{"compound": "A15 Mo3Ge", "system": "isolated Mg solute atom", "method": "r2SCAN", "remark": "it replaces Ge", "enthalpy of solution at saturation [eV]": 0.86, "ΔV on adding the solute [Å³ per solute atom]": 2.5}
{"compound": "Ni(AsF6)2", "space_group": "P-1", "method": "HSE06", "calculated Eg (1L) [eV]": 6.29}